Calculations on a substitutional erbium impurity at the zinc site in indium gallium zinc oxide (ZnInGaO<sub>4</sub>) (R3m, rhombohedral) (ordered host, 1×10²⁰ defects per cm³ in charge state +1, excluding free-carrier scattering) with HSE06 (partly with r2SCAN force constants) + T-matrix and Boltzmann transport (remark: the same calculation in r2SCAN missed its lab check on dopants that give free carriers; the defect's scattering is probably a little low; the real, disordered material conducts heat much less well) yield an average phonon-defect scattering rate at 0.5 THz of 0.045 ns⁻¹, an average phonon-defect scattering rate at 1 THz of 0.93 ns⁻¹ and an average phonon-defect scattering rate at 1.5 THz of 12 ns⁻¹.